BaPtNiAl5 [Imm2], (100) surface, 10.3 Å film by r2SCAN+rVV10 => near-Fermi-level density of states (DOS, window half-width ≈ 0.2 eV) 0.523 states/eV per atom
HfTa₂Se₆ [C2/m, No. 12], nanosheet, 1 ML by HISS => near-Fermi-level density of states (DOS, window half-width ≈ 0.2 eV) 0.393 states/eV per atom
AgAuPdSn(110) [F4̄3m, No. 216], d_slab = 18.4 Å by rev-vdW-DF2 => near-Fermi-level density of states (DOS, window half-width ≈ 0.2 eV) 0.377 states/eV per atom
TaNb₂ [Cmmm, No. 65] by DFT-PBEsol => near-Fermi-level density of states (DOS, window half-width ≈ 0.2 eV) 1.442 states/eV per atom, Voigt–Reuss–Hill shear modulus 46.60 GPa, Young's modulus E in the Hill approximation 129.3 GPa, ν (Hill average) 0.387, longitudinal acoustic velocity (polycrystalline average) 4.680 km/s, aggregate shear-wave velocity VS 2.008 km/s
Ca4Sb2N [I4/mmm], (100) surface, 4.7 Å film by DFT (LDA) (remark: doubtful) => near-Fermi-level density of states (DOS, window half-width ≈ 0.2 eV) 1.099 states/eV per atom
ScPtGa(010) [Pnma, No. 62], d_slab = 8.7 Å by HISS+SOC => near-Fermi-level density of states (DOS, window half-width ≈ 0.2 eV) 0.385 states/eV per atom
Ti₂Ta₂Zn(100) [Fmmm, No. 69], d_slab = 5.2 Å by hybrid DFT (HSE06) => near-Fermi-level density of states (DOS, window half-width ≈ 0.2 eV) 0.838 states/eV per atom
RhPd₂In₆(0001) [P3̄m1, No. 164], d_slab = 10.8 Å by hybrid DFT (HSE06) (remark: doubtful) => near-Fermi-level density of states (DOS, window half-width ≈ 0.2 eV) 0.389 states/eV per atom
Ir5Pd [P-3m1], (10-10) surface, 9.4 Å film by DFT-PBEsol => near-Fermi-level density of states (DOS, window half-width ≈ 0.2 eV) 1.182 states/eV per atom
LaCrOSe₂(010) [C2/m, No. 12], d_slab = 3.9 Å by r2SCAN+rVV10 => near-Fermi-level density of states (DOS, window half-width ≈ 0.2 eV) 0.193 states/eV per atom, spin polarization near the Fermi level 100 %, maximum atom-resolved spin moment 2.843 μB
PdNi(112̄0) [P3m1, No. 156], d_slab = 5.3 Å by DFT-PBEsol => near-Fermi-level density of states (DOS, window half-width ≈ 0.2 eV) 1.703 states/eV per atom, spin polarization near the Fermi level -71.09 %, maximum atom-resolved spin moment 0.921 μB
PdSnSe₄ [P2/m, No. 10] by r2SCAN+D3(BJ) => near-Fermi-level density of states (DOS, window half-width ≈ 0.2 eV) 0.126 states/eV per atom